Relaxed structures from a DFT study of these cases:
- a Si dangling bond (backed by three Si, a centre of the Pb family) with added SH near the interface of SiO2 on Si0.75Ge0.25(110) strained to Si
- a Si dangling bond (backed by three Si, a centre of the Pb family) near the interface of SiO2 on Si0.75Ge0.25(110) strained to Si

They can include metastable forms and reference structures, such as a clean host or a free molecule. Learned potentials proposed many of the starting structures, and made any amorphous part.

A periodic cell (Ge24H6O73SSi128), relaxed in r2SCAN:
232
Lattice="10.8886 0 0 0 11.5491 0 -0.1192 0.8476 31.2664" pbc="T T T"
Si 1.488 4.066 0.563
Si 1.411 7.845 0.648
Si 1.438 0.34 0.719
Si 8.029 2.197 0.709
Si 2.848 5.989 0.692
Si 8.024 6.122 0.664
Si 2.897 2.19 0.792
Si 6.758 4.162 0.849
Si 6.71 8.02 0.806
Si 2.58 9.865 0.819
Si 8.043 9.964 0.771
Si 6.689 0.308 0.859
Si 9.512 2.237 2.546
Si 0.037 4.129 2.494
Si 9.5 6.017 2.513
Si 10.842 0.314 2.568
Ge -0.001 7.939 2.592
Si 9.509 9.914 2.605
Si 5.323 0.266 2.737
Si 4.011 6.055 2.723
Si 3.964 9.916 2.712
Si 4.052 2.214 2.792
Ge 5.423 4.149 2.8
Ge 5.371 8.01 2.75
Si 8.127 2.207 4.498
Si 1.295 4.171 4.515
Si 8.178 6.049 4.513
Si 1.231 0.276 4.566
Si 6.76 0.29 4.589
Ge 2.614 2.206 4.649
Si 2.67 6.058 4.625
Si 1.293 7.95 4.622
Si 6.797 7.953 4.646
Ge 8.164 9.904 4.591
Si 6.831 4.143 4.681
Ge 2.634 9.909 4.662
Si 5.449 0.26 6.55
Si 10.838 0.252 6.524
Ge 9.45 2.175 6.497
Ge 10.853 4.156 6.5
Si 4.07 6.053 6.525
Si 9.483 6.096 6.475
Ge 4.065 2.207 6.6
Si 5.447 4.15 6.573
Si 5.425 7.977 6.564
Si 10.85 7.987 6.555
Si 4.073 9.903 6.578
Si 9.496 9.896 6.572
Ge 8.112 6.065 8.432
Ge 1.33 0.27 8.484
Si 6.78 0.268 8.484
Si 2.687 2.222 8.537
Si 8.112 2.194 8.481
Si 1.321 4.11 8.483
Si 6.762 4.106 8.502
Ge 2.699 6.056 8.483
Si 1.322 8.002 8.484
Si 6.74 8.011 8.519
Si 2.724 9.878 8.511
Si 8.136 9.902 8.494
Si 9.477 2.189 10.403
Si -0.024 4.088 10.412
Si 4.064 6.088 10.433
Ge 9.531 6.064 10.406
Si 0.003 8.022 10.438
Si 9.501 9.903 10.414
Ge 5.394 11.817 10.441
Si 10.841 11.822 10.448
Si 4 2.204 10.469
Ge 5.404 4.127 10.465
Si 5.418 7.99 10.474
Si 4.024 9.866 10.476
Si 8.122 2.192 12.33
Si 1.309 4.102 12.35
Si 2.668 2.188 12.399
Si 6.772 4.095 12.418
Ge 2.666 6.066 12.353
Ge 8.124 6.054 12.391
Si 1.297 8.021 12.412
Si 6.734 7.994 12.432
Si 2.696 9.902 12.424
Ge 8.151 9.901 12.386
Si 1.332 11.807 12.368
Si 6.764 11.835 12.399
Si 4.047 2.17 14.308
Ge 9.509 2.216 14.262
Si 5.414 4.072 14.334
Si -0.003 4.151 14.292
Ge 4.093 6.067 14.327
Si 9.519 6.064 14.314
Si 5.409 11.823 14.323
Si -0.037 7.981 14.36
Si 5.415 8.036 14.39
Si 4.02 9.92 14.394
Si 9.478 9.866 14.373
Ge 0.008 11.782 14.359
Si 1.45 4.096 16.142
Ge 8.061 6.056 16.201
Si 2.77 2.164 16.268
Ge 8.186 2.19 16.278
Si 6.726 4.091 16.272
Si 2.722 6.033 16.256
Si 8.075 9.909 16.259
Si 1.345 11.845 16.35
Si 6.745 11.823 16.256
Ge 1.302 7.97 16.367
Si 6.683 8.024 16.382
Si 2.706 9.921 16.387
Si 0.165 4.191 18.042
Si 9.502 5.94 18.052
Si 4.105 2.179 18.222
Si 9.653 2.318 18.185
Si 5.431 4.111 18.245
Si 4.027 5.997 18.193
Si 9.412 9.959 18.168
Si 5.448 11.796 18.218
Si 10.665 7.964 18.257
Si -0.039 11.805 18.279
Si 5.291 7.946 18.364
Si 3.998 9.972 18.394
H 3.179 2.163 19.395
O 8.625 2.753 19.401
O 8.6 5.504 19.369
O 1.024 4.343 19.455
O 3.066 6.026 19.529
O 6.443 11.736 19.532
O 6.381 4.111 19.6
O 8.517 10.081 19.552
O 0.842 11.574 19.654
O 6.12 7.667 19.785
O 3.121 10.275 19.771
Si 7.959 4.13 19.947
Si 1.897 5.335 20.395
Si 0.277 7.909 20.543
Si 7.43 10.853 20.457
Si 1.769 10.64 20.604
O 1.001 6.526 21.023
O 1.081 9.237 21.017
H 9.842 7.949 21.194
Si 6.109 8.189 21.313
O 6.646 9.716 21.3
O 8.259 4.133 21.509
O 8.114 11.877 21.501
O 2.528 4.455 21.578
O 4.612 8.223 21.947
O 1.968 11.448 21.98
O 6.974 7.216 22.303
O 4.978 3.967 22.519
O 3.133 2.079 22.609
Si 3.38 3.677 22.675
Si 7.728 0.828 22.99
O 6.64 2.012 22.973
Si 8.723 4.597 22.964
O 9.174 6.161 23.031
Si 2.113 0.963 23.188
O 9.973 3.715 23.456
Si 8.086 7.275 23.502
Si 6.087 3.399 23.572
Si 4.413 8.333 23.553
O 0.742 1.691 23.658
O 8.394 8.87 23.685
O 9.064 1.261 23.761
O 7.365 4.362 23.844
O 7.025 11.175 23.772
O 3.166 9.263 23.944
O 4.074 6.844 24.123
Si 10.232 2.285 24.179
O 2.931 4.125 24.171
O 5.781 8.944 24.191
Si 7.189 9.721 24.405
O 2.711 11.754 24.496
H 0.385 9.215 24.924
O 5.292 3.227 24.987
O 0.815 10.071 24.95
Si 2.422 10.238 25.006
O 7.821 6.845 25.065
Si 3.853 3.809 25.471
Si 3.641 6.686 25.682
O 10.129 2.525 25.785
O 2.058 7.009 25.901
O 7.492 9.936 25.979
O 10.323 7.148 26.074
O 4.016 5.222 26.248
O 9.091 4.885 26.34
Si 8.839 6.484 26.279
O 3.091 2.739 26.384
O 4.522 7.811 26.421
H 6.324 12.173 26.41
O 2.992 9.955 26.509
Si 0.815 7.076 26.934
Si 9.496 3.442 26.959
Si 6.675 10.889 27.021
Si 4.134 9.112 27.297
O 5.369 10.096 27.509
O 8.202 7.088 27.638
O 8.182 2.806 27.68
O 1.527 1.312 27.925
Si 2.726 2.386 27.907
O 0.862 5.827 27.931
O 0.934 8.376 27.871
O 10.557 3.58 28.177
O 7.521 11.13 28.369
O 4.042 1.792 28.619
O 9.924 12.141 28.557
O 2.235 3.719 28.695
O 3.827 8.443 28.746
O 9.62 9.525 28.698
Si 0.823 4.498 28.823
Si 7.584 6.567 29.032
Si 0.581 12.18 29.029
Si 7.63 3.424 29.078
O 7.897 5 29.063
O 5.986 6.867 29.087
Si 0.28 9.217 29.067
Si 8.939 10.953 29.066
O 6.033 3.262 29.177
O 1.045 10.637 29.184
Si 4.814 7.729 29.816
Si 4.931 2.305 29.862
O 8.368 7.168 30.331
S 3.554 10.949 30.279
O 8.408 2.841 30.39
O 0.548 4.848 30.381
O 0.657 1.361 30.473
O 0.415 8.511 30.518
O 5.795 1.186 30.655
O 3.845 6.81 30.732
O 5.606 8.803 30.742
O 8.829 11.002 30.675
H 4.769 10.815 30.805
O 3.97 3.065 30.912
H 5.674 5.016 30.998

A periodic cell (Ge24H6O73SSi128), relaxed in r2SCAN:
232
Lattice="10.8886 0 0 0 11.5491 0 -0.1192 0.8476 31.2664" pbc="T T T"
Si 1.5 4.082 0.552
Si 1.428 0.346 0.714
Si 8.023 2.212 0.714
Si 2.856 6.012 0.678
Si 8.022 6.128 0.668
Si 1.417 7.862 0.661
Si 2.892 2.193 0.784
Si 6.724 8.035 0.817
Si 8.054 9.97 0.789
Si 6.703 0.31 0.872
Si 6.749 4.173 0.852
Si 2.581 9.886 0.863
Si 9.516 2.257 2.544
Si 0.051 4.141 2.493
Si 9.51 6.024 2.509
Si 10.841 0.332 2.571
Ge 0.004 7.953 2.602
Si 9.518 9.928 2.617
Si 5.321 0.271 2.741
Si 4.013 6.065 2.716
Si 4.044 2.216 2.79
Ge 5.414 4.154 2.801
Ge 5.371 8.019 2.752
Si 3.961 9.922 2.75
Si 8.13 2.22 4.497
Si 1.301 4.181 4.517
Si 8.181 6.057 4.509
Si 1.231 0.29 4.571
Si 6.762 0.302 4.591
Si 2.674 6.068 4.623
Si 1.297 7.959 4.632
Si 6.799 7.961 4.646
Ge 8.164 9.915 4.596
Ge 2.617 2.216 4.655
Si 6.829 4.152 4.679
Ge 2.63 9.922 4.689
Si 10.836 0.262 6.527
Ge 9.449 2.185 6.498
Ge 10.856 4.165 6.502
Si 4.074 6.062 6.525
Si 9.482 6.103 6.477
Si 5.453 0.27 6.554
Ge 4.069 2.216 6.604
Si 5.451 4.16 6.574
Si 5.428 7.986 6.567
Si 10.848 7.994 6.561
Si 4.077 9.912 6.594
Si 9.496 9.904 6.576
Ge 8.114 6.072 8.435
Ge 1.331 0.278 8.486
Si 6.783 0.277 8.488
Si 2.689 2.23 8.54
Si 8.114 2.202 8.484
Si 1.322 4.118 8.485
Si 6.763 4.114 8.505
Ge 2.701 6.064 8.484
Si 1.323 8.009 8.488
Si 6.742 8.018 8.523
Si 2.725 9.886 8.522
Si 8.138 9.91 8.499
Si 9.479 2.196 10.406
Si -0.022 4.094 10.415
Si 4.065 6.095 10.436
Ge 9.534 6.07 10.409
Si 0.005 8.028 10.442
Si 9.503 9.909 10.418
Ge 5.396 11.823 10.445
Si 4.001 2.21 10.473
Ge 5.405 4.133 10.468
Si 5.42 7.996 10.478
Si 4.026 9.872 10.484
Si 10.843 11.828 10.451
Si 8.124 2.197 12.332
Si 2.67 2.193 12.403
Si 1.311 4.107 12.353
Si 6.773 4.1 12.421
Ge 2.667 6.071 12.357
Ge 8.126 6.059 12.394
Si 1.298 8.025 12.416
Si 6.736 7.999 12.435
Si 2.697 9.906 12.43
Ge 8.153 9.905 12.389
Si 1.334 11.812 12.371
Si 6.766 11.84 12.403
Si 4.049 2.174 14.312
Ge 9.511 2.22 14.263
Si 5.416 4.075 14.338
Si -0.001 4.155 14.296
Ge 4.094 6.07 14.331
Si 9.52 6.067 14.318
Si 5.41 11.827 14.326
Si -0.036 7.984 14.364
Si 5.417 8.038 14.393
Si 4.022 9.924 14.399
Si 9.479 9.87 14.376
Ge 0.009 11.785 14.361
Si 1.451 4.099 16.147
Ge 8.063 6.058 16.205
Si 2.771 2.167 16.271
Ge 8.189 2.193 16.279
Si 6.729 4.092 16.275
Si 2.723 6.035 16.262
Si 8.076 9.91 16.263
Si 6.747 11.826 16.259
Ge 1.302 7.972 16.371
Si 6.684 8.025 16.385
Si 2.707 9.923 16.39
Si 1.348 11.848 16.35
Si 0.168 4.192 18.05
Si 9.504 5.94 18.058
Si 4.106 2.18 18.225
Si 9.655 2.319 18.185
Si 5.433 4.111 18.247
Si 4.028 5.996 18.2
Si 9.413 9.961 18.169
Si 5.449 11.797 18.22
Si 10.664 7.965 18.26
Si -0.037 11.807 18.278
Si 5.291 7.946 18.365
Si 3.999 9.974 18.396
H 3.181 2.164 19.398
O 8.624 2.751 19.4
O 8.602 5.502 19.375
O 1.027 4.342 19.463
O 3.074 6.016 19.541
O 6.443 11.736 19.536
O 6.382 4.111 19.604
O 8.523 10.086 19.556
O 0.844 11.575 19.652
O 6.123 7.667 19.785
O 3.123 10.276 19.774
Si 7.96 4.127 19.949
Si 1.899 5.333 20.405
Si 0.277 7.911 20.544
Si 7.432 10.855 20.46
Si 1.769 10.64 20.603
O 1.002 6.528 21.024
O 1.081 9.238 21.018
H 9.843 7.95 21.197
Si 6.115 8.187 21.312
O 6.651 9.714 21.302
O 8.26 4.123 21.511
O 8.112 11.881 21.505
O 2.518 4.46 21.599
O 4.62 8.22 21.952
O 1.965 11.45 21.979
O 6.979 7.212 22.3
O 4.969 3.966 22.532
O 3.124 2.079 22.619
Si 3.372 3.676 22.692
Si 7.72 0.826 22.995
O 6.631 2.009 22.981
Si 8.72 4.592 22.966
O 9.177 6.154 23.029
Si 2.102 0.961 23.19
O 9.967 3.71 23.466
Si 8.09 7.269 23.499
Si 6.082 3.398 23.581
Si 4.424 8.329 23.557
O 0.729 1.686 23.659
O 8.402 8.863 23.679
O 9.051 1.257 23.775
O 7.361 4.362 23.844
O 7.016 11.165 23.766
O 3.178 9.262 23.943
O 4.085 6.842 24.133
Si 10.222 2.279 24.188
O 2.928 4.115 24.194
O 5.793 8.931 24.201
Si 7.199 9.715 24.403
O 2.69 11.746 24.499
H 0.367 9.188 24.878
O 0.793 10.047 24.897
O 5.296 3.229 25
Si 2.397 10.225 24.988
O 7.822 6.839 25.061
Si 3.858 3.806 25.49
Si 3.642 6.686 25.689
O 10.125 2.518 25.795
O 2.057 7.008 25.89
O 7.521 9.94 25.972
O 10.323 7.135 26.066
O 9.088 4.878 26.348
O 4.016 5.224 26.261
Si 8.836 6.476 26.278
O 3.113 2.732 26.414
O 4.509 7.814 26.441
H 6.466 12.235 26.405
O 2.926 9.932 26.504
Si 0.814 7.048 26.923
Si 9.487 3.433 26.968
Si 6.705 10.917 26.994
Si 4.128 9.149 27.262
O 5.322 10.197 27.363
O 8.206 7.088 27.635
O 8.168 2.799 27.68
O 1.503 1.302 27.909
Si 2.719 2.36 27.924
O 0.878 5.777 27.889
O 0.923 8.321 27.896
O 10.542 3.562 28.195
O 7.489 11.066 28.393
O 9.895 12.112 28.549
O 4.005 1.726 28.659
O 2.225 3.685 28.722
O 9.604 9.499 28.706
Si 0.819 4.479 28.824
O 3.864 8.566 28.756
O 7.846 5.001 29.044
Si 7.56 6.572 29.021
O 5.964 6.892 29.045
Si 0.554 12.164 29.009
O 5.995 3.244 29.136
Si 7.594 3.422 29.068
Si 0.262 9.191 29.064
O 1.038 10.615 29.115
Si 8.916 10.924 29.077
H 2.825 10.698 29.608
Si 4.83 7.78 29.803
Si 4.929 2.276 29.868
O 8.345 7.159 30.326
O 8.376 2.858 30.386
O 0.549 4.867 30.373
O 0.646 1.319 30.461
O 0.411 8.538 30.535
S 3.787 10.98 30.498
O 5.851 1.207 30.655
O 3.832 6.869 30.698
O 5.673 8.796 30.732
O 8.835 10.991 30.685
O 3.981 3.049 30.922
H 5.67 5.03 30.993

A periodic cell (Ge24H6O73SSi128), relaxed in r2SCAN:
232
Lattice="10.8886 0 0 0 11.5491 0 -0.1192 0.8476 31.2664" pbc="T T T"
O 7.2 8.992 0.011
Si 6.285 7.727 0.514
Si 1.454 0.345 0.642
Si 1.444 4.042 0.567
Si 8.148 10.169 0.619
Si 8.018 2.23 0.71
Si 2.801 5.948 0.684
Si 7.931 6.092 0.652
Si 1.408 7.835 0.658
Si 2.889 2.199 0.794
Si 6.683 0.374 0.896
Si 6.719 4.133 0.852
Si 2.567 9.861 0.864
Si 10.838 0.294 2.506
Si 9.504 2.223 2.531
Si 10.876 4.134 2.483
Si 9.43 6.02 2.49
Si 9.501 9.884 2.532
Ge 10.864 7.912 2.581
Si 3.947 6.018 2.724
Ge 5.285 7.979 2.65
Si 5.298 0.247 2.751
Si 4.026 2.191 2.799
Ge 5.385 4.132 2.799
Si 3.917 9.91 2.764
Si 1.196 0.266 4.538
Si 8.109 2.194 4.482
Si 1.249 4.162 4.506
Si 8.14 6.043 4.499
Si 6.751 7.944 4.549
Ge 8.142 9.887 4.525
Si 6.745 0.278 4.585
Ge 2.573 2.197 4.641
Si 2.627 6.038 4.632
Si 1.26 7.934 4.62
Si 6.807 4.128 4.669
Ge 2.592 9.901 4.698
Si 5.427 0.249 6.544
Si 10.802 0.238 6.499
Ge 9.42 2.163 6.489
Ge 10.819 4.146 6.495
Si 4.051 6.043 6.512
Si 9.448 6.087 6.463
Si 5.405 7.971 6.509
Si 10.818 7.974 6.55
Si 9.46 9.879 6.53
Ge 4.037 2.196 6.587
Si 5.425 4.136 6.562
Si 4.051 9.892 6.589
Ge 8.086 6.056 8.422
Ge 1.303 0.257 8.463
Si 6.758 0.259 8.478
Si 2.663 2.211 8.526
Si 8.09 2.184 8.476
Si 1.3 4.103 8.472
Si 6.738 4.095 8.494
Ge 2.683 6.048 8.474
Si 1.301 7.992 8.475
Si 6.715 8.003 8.482
Si 2.703 9.868 8.517
Si 8.115 9.892 8.468
Si 9.462 2.181 10.395
Si -0.039 4.082 10.405
Si 4.048 6.081 10.426
Ge 9.512 6.056 10.394
Si -0.013 8.013 10.431
Si 9.483 9.893 10.393
Ge 5.378 11.809 10.438
Si 10.825 11.812 10.437
Si 3.98 2.194 10.46
Ge 5.385 4.117 10.461
Si 5.403 7.983 10.454
Si 4.007 9.857 10.477
Si 8.112 2.186 12.325
Si 1.298 4.097 12.345
Si 2.656 2.18 12.395
Si 6.759 4.087 12.413
Ge 8.111 6.048 12.381
Ge 2.657 6.061 12.352
Si 1.285 8.014 12.405
Si 6.721 7.988 12.418
Si 2.685 9.894 12.427
Ge 8.14 9.893 12.372
Si 1.32 11.799 12.361
Si 6.754 11.829 12.393
Si 4.039 2.164 14.305
Ge 9.503 2.211 14.257
Si -0.008 4.147 14.292
Si 5.41 4.065 14.337
Ge 4.088 6.062 14.328
Si 9.511 6.059 14.302
Si 5.404 11.818 14.32
Si -0.044 7.975 14.355
Si 5.412 8.031 14.39
Si 4.014 9.915 14.395
Si 9.47 9.86 14.362
Ge 0.001 11.775 14.359
Si 1.448 4.094 16.145
Ge 8.063 6.053 16.192
Si 2.766 2.161 16.267
Ge 8.188 2.185 16.277
Si 6.729 4.086 16.275
Si 2.723 6.029 16.262
Si 8.077 9.903 16.255
Si 6.744 11.818 16.252
Ge 1.301 7.966 16.362
Si 6.681 8.019 16.389
Si 2.703 9.918 16.391
Si 1.34 11.841 16.355
Si 9.51 5.941 18.039
Si 0.171 4.188 18.052
Si 4.107 2.177 18.22
Si 9.656 2.316 18.186
Si 4.03 5.991 18.203
Si 9.416 9.954 18.164
Si 5.448 11.793 18.214
Si 5.437 4.107 18.252
Si 10.675 7.963 18.258
Si -0.036 11.803 18.297
Si 5.287 7.944 18.382
Si 3.995 9.973 18.4
O 8.583 5.516 19.34
H 3.181 2.159 19.393
O 8.62 2.758 19.393
O 1.028 4.337 19.469
O 3.08 6.003 19.548
O 8.506 10.06 19.539
O 6.446 11.736 19.527
O 6.382 4.11 19.613
O 0.844 11.576 19.675
O 6.095 7.67 19.817
O 3.127 10.284 19.782
Si 7.966 4.14 19.938
Si 1.904 5.323 20.414
Si 7.434 10.851 20.447
Si 0.288 7.909 20.546
Si 1.777 10.643 20.623
O 1.009 6.523 21.028
O 1.092 9.235 21.027
H 9.85 7.951 21.189
Si 6.112 8.204 21.341
O 6.65 9.729 21.309
O 8.317 4.166 21.488
O 8.139 11.876 21.476
O 2.525 4.45 21.61
O 4.629 8.25 22.009
O 1.984 11.441 22.008
O 6.99 7.241 22.328
O 4.998 3.976 22.507
O 3.165 2.072 22.625
Si 3.405 3.673 22.691
O 6.687 2.041 22.93
Si 8.77 4.629 22.947
Si 7.762 0.844 22.96
O 9.208 6.196 23.035
Si 2.146 0.96 23.216
O 10.015 3.738 23.444
Si 6.134 3.424 23.539
Si 8.113 7.3 23.518
Si 4.452 8.357 23.617
O 9.106 1.276 23.715
O 0.78 1.703 23.683
O 8.419 8.896 23.702
O 7.404 4.395 23.81
O 7.053 11.204 23.76
O 3.197 9.269 24.024
Si 10.258 2.302 24.166
O 2.988 4.113 24.201
O 4.134 6.867 24.192
O 5.816 8.981 24.255
Si 7.228 9.764 24.426
O 2.752 11.764 24.531
O 5.379 3.255 24.971
H 0.453 9.234 25.03
O 7.849 6.865 25.079
O 0.88 10.09 25.094
Si 2.488 10.261 25.094
Si 3.944 3.812 25.481
Si 3.686 6.688 25.744
O 10.115 2.533 25.768
O 2.101 7.009 25.951
O 7.559 10.015 25.99
O 10.359 7.131 26.07
O 4.069 5.216 26.278
Si 8.864 6.493 26.292
O 3.269 2.705 26.413
O 9.091 4.892 26.35
H 6.258 12.175 26.425
O 4.558 7.786 26.53
O 3.108 9.987 26.584
Si 9.491 3.44 26.952
Si 0.835 7.068 26.954
Si 6.719 10.932 27.048
Si 4.224 9.108 27.386
O 5.492 10.052 27.591
O 8.174 2.808 27.672
O 8.254 7.12 27.655
O 1.591 1.288 27.795
Si 2.782 2.361 27.895
O 0.909 8.379 27.881
O 0.878 5.824 27.956
O 10.568 3.566 28.155
O 7.583 11.268 28.366
O 10.035 12.172 28.398
O 3.981 1.685 28.736
O 2.25 3.695 28.653
Si 0.836 4.469 28.81
O 9.625 9.61 28.775
O 3.897 8.52 28.87
Si 0.666 12.183 28.927
Si 7.577 3.44 29.046
O 7.823 5.016 29.004
Si 7.601 6.596 29.037
Si 9.011 11.093 29.04
O 5.973 3.259 29.092
O 6.02 6.977 29.116
Si 0.287 9.248 29.073
O 1.13 10.637 29.137
H 3.114 10.589 29.65
Si 4.92 2.326 29.882
Si 4.841 7.738 29.976
O 0.765 1.385 30.359
O 8.346 2.882 30.374
O 0.543 4.789 30.369
O 8.405 7.117 30.357
O 0.42 8.549 30.523
O 9.028 11.368 30.638
O 5.825 1.27 30.685
O 3.77 6.731 30.697
S 3.976 10.78 30.658
O 3.96 3.116 30.914
H 5.653 4.977 30.984

A periodic cell (Ge24H6O73SSi128), relaxed in HSE06:
232
Lattice="10.8886 0 0 0 11.5491 0 -0.1192 0.8476 31.2664" pbc="T T T"
Si 1.496 4.068 0.569
Si 1.436 0.338 0.74
Si 8.021 2.205 0.727
Si 2.851 5.998 0.697
Si 8.019 6.12 0.674
Si 1.414 7.849 0.674
Si 2.896 2.187 0.807
Si 6.714 8.021 0.828
Si 8.041 9.965 0.787
Si 6.688 0.311 0.875
Si 6.749 4.166 0.866
Si 2.578 9.868 0.857
Si 0.038 4.134 2.498
Si 9.497 6.015 2.521
Si 10.836 0.321 2.582
Si 9.51 2.244 2.557
Ge -0.007 7.941 2.608
Si 9.51 9.92 2.615
Si 4.01 6.054 2.73
Si 3.967 9.919 2.737
Si 5.323 0.267 2.753
Si 4.053 2.212 2.804
Ge 5.421 4.151 2.819
Ge 5.369 8.008 2.769
Si 8.127 2.21 4.505
Si 1.294 4.175 4.518
Si 8.179 6.049 4.52
Si 1.227 0.278 4.575
Si 6.76 0.294 4.6
Si 2.669 6.06 4.63
Si 1.293 7.95 4.633
Ge 8.163 9.907 4.6
Ge 2.61 2.208 4.658
Si 6.834 4.145 4.696
Si 6.8 7.952 4.659
Ge 2.631 9.912 4.68
Si 10.836 0.252 6.53
Ge 9.45 2.175 6.502
Ge 10.853 4.159 6.504
Si 4.072 6.055 6.526
Si 9.484 6.1 6.478
Si 5.451 0.262 6.557
Ge 4.067 2.21 6.605
Si 5.449 4.154 6.58
Si 5.425 7.979 6.572
Si 10.849 7.989 6.562
Si 4.077 9.905 6.59
Si 9.497 9.896 6.578
Ge 8.111 6.068 8.432
Ge 1.332 0.271 8.487
Si 6.782 0.27 8.487
Si 2.687 2.225 8.54
Si 8.112 2.195 8.484
Si 1.322 4.111 8.486
Si 6.763 4.107 8.505
Ge 2.7 6.059 8.483
Si 1.323 8.006 8.486
Si 6.74 8.014 8.524
Si 2.727 9.878 8.517
Si 8.136 9.904 8.497
Si 9.478 2.19 10.401
Si -0.023 4.087 10.41
Si 4.066 6.093 10.432
Ge 9.536 6.066 10.403
Si 0.006 8.027 10.436
Si 9.502 9.905 10.412
Ge 5.394 11.818 10.441
Si 10.841 11.823 10.447
Si 3.999 2.205 10.469
Ge 5.403 4.129 10.465
Si 5.42 7.992 10.476
Si 4.025 9.864 10.478
Si 8.123 2.194 12.323
Si 1.311 4.103 12.345
Ge 2.664 6.07 12.35
Si 2.667 2.188 12.394
Si 6.774 4.095 12.413
Ge 8.126 6.056 12.386
Si 1.297 8.026 12.407
Si 6.735 7.996 12.431
Si 2.697 9.903 12.421
Ge 8.152 9.902 12.383
Si 1.335 11.806 12.36
Si 6.766 11.838 12.397
Ge 9.515 2.217 14.25
Si 4.048 2.17 14.296
Si 5.413 4.07 14.322
Si 0.002 4.154 14.285
Ge 4.095 6.069 14.321
Si 9.525 6.066 14.305
Ge 0.011 11.78 14.349
Si 5.409 11.825 14.316
Si -0.035 7.983 14.352
Si 5.417 8.04 14.387
Si 4.022 9.922 14.387
Si 9.479 9.865 14.369
Si 1.458 4.097 16.13
Si 6.731 4.089 16.25
Ge 8.06 6.059 16.185
Si 6.746 11.823 16.244
Si 2.776 2.166 16.253
Ge 8.19 2.191 16.265
Si 2.724 6.035 16.251
Si 8.074 9.909 16.251
Si 1.353 11.847 16.333
Ge 1.301 7.971 16.359
Si 6.681 8.027 16.379
Si 2.707 9.922 16.375
Si 0.173 4.195 18.029
Si 9.504 5.937 18.034
Si 4.115 2.179 18.199
Si 9.663 2.322 18.165
Si 5.442 4.105 18.217
Si 4.036 5.988 18.183
Si 10.655 7.967 18.242
Si 9.412 9.968 18.155
Si 5.449 11.793 18.204
Si -0.033 11.81 18.256
Si 5.284 7.946 18.359
Si 3.994 9.976 18.38
O 8.607 5.495 19.347
H 3.192 2.171 19.371
O 8.644 2.751 19.386
O 1.027 4.348 19.441
O 3.091 5.989 19.525
O 8.53 10.108 19.542
O 6.436 11.726 19.52
O 6.395 4.098 19.566
O 0.846 11.584 19.628
O 6.106 7.674 19.78
O 3.119 10.289 19.753
Si 7.968 4.123 19.924
Si 1.904 5.33 20.385
Si 7.43 10.858 20.447
Si 0.281 7.912 20.522
Si 1.764 10.648 20.581
O 1.02 6.537 20.991
O 1.081 9.244 20.98
H 9.857 7.943 21.189
Si 6.116 8.19 21.308
O 6.66 9.71 21.283
O 8.255 4.129 21.486
O 8.095 11.886 21.498
O 2.505 4.459 21.587
O 4.627 8.227 21.954
O 1.941 11.449 21.963
O 6.983 7.219 22.293
O 4.949 3.94 22.515
O 3.084 2.077 22.596
Si 3.352 3.668 22.677
Si 8.7 4.588 22.946
Si 7.707 0.818 22.991
O 6.622 2.001 22.984
O 9.164 6.146 23.019
Si 2.074 0.958 23.175
O 9.934 3.695 23.453
Si 8.089 7.267 23.497
Si 6.064 3.391 23.565
Si 4.427 8.333 23.557
O 0.702 1.677 23.653
O 8.404 8.858 23.675
O 9.034 1.244 23.777
O 7.334 4.367 23.811
O 7.006 11.153 23.754
O 3.198 9.284 23.941
O 4.057 6.854 24.125
Si 10.199 2.273 24.183
O 2.918 4.108 24.177
O 5.804 8.912 24.199
Si 7.201 9.708 24.397
O 2.68 11.757 24.482
H 0.409 9.175 24.885
O 0.821 10.038 24.92
O 5.283 3.23 24.985
Si 2.421 10.238 24.992
O 7.837 6.841 25.061
Si 3.847 3.807 25.474
Si 3.626 6.689 25.682
O 10.103 2.525 25.787
O 2.044 6.999 25.905
O 7.524 9.94 25.96
O 10.32 7.138 26.104
O 4.009 5.225 26.237
Si 8.833 6.48 26.29
O 3.101 2.739 26.402
O 9.074 4.882 26.352
O 4.498 7.813 26.427
H 6.418 12.203 26.41
O 2.979 9.96 26.497
Si 9.487 3.444 26.968
Si 0.815 7.072 26.951
Si 6.712 10.896 27
Si 4.14 9.137 27.277
O 5.367 10.138 27.423
O 8.185 7.081 27.643
O 8.183 2.809 27.704
O 1.525 1.314 27.945
Si 2.727 2.383 27.92
O 0.947 8.367 27.889
O 0.875 5.829 27.95
O 10.559 3.591 28.173
O 7.535 11.079 28.369
O 4.036 1.786 28.639
O 9.93 12.12 28.581
O 2.234 3.716 28.7
O 3.868 8.507 28.747
O 9.643 9.51 28.726
Si 0.826 4.496 28.83
Si 7.572 6.569 29.042
Si 0.587 12.168 29.047
Si 7.62 3.427 29.096
O 7.869 5.003 29.072
O 5.98 6.885 29.102
Si 0.303 9.213 29.084
Si 8.946 10.93 29.081
O 6.026 3.252 29.193
O 1.066 10.632 29.193
Si 4.819 7.762 29.823
Si 4.926 2.297 29.881
O 8.358 7.157 30.343
S 3.565 10.965 30.335
O 8.399 2.861 30.411
O 0.559 4.839 30.389
O 0.662 1.339 30.493
O 0.438 8.518 30.537
O 5.795 1.188 30.675
O 3.83 6.854 30.725
O 8.811 10.987 30.685
O 5.618 8.814 30.763
O 3.965 3.057 30.928
H 4.768 10.796 30.875
H 5.659 5.021 31.018
